First-principles data

Formula, Space group, System, Theory, DOS within ~0.2 eV of EF [states/eV per atom]
YPd2Al, "P63/mmc, No. 194", P = 9 GPa, SCAN, 0.531